DFT results

PdAsP (No. 198); r²SCAN; calculated density: 6.92 g/cm³; ΔE vs. competing phases: 47 meV atom⁻¹; energy of cohesion: 3.83 eV/atom; DOS at E_F: 0.05 per eV per atom
FrBaP (No. 129); HSE; calculated smallest direct band-gap energy E_g,dir: 1.41 eV
K3Au3Bi2 (R-3m); DD-r2SCANH with spin-orbit coupling; DD-r²SCANH direct–fundamental gap difference E_g,dir − E_g: 0.00 eV
rhombohedral caesium lead fluoride; r²SCAN (remark: without LO-TO splitting); maximum zone-center phonon frequency (no LO-TO splitting): 410 cm⁻¹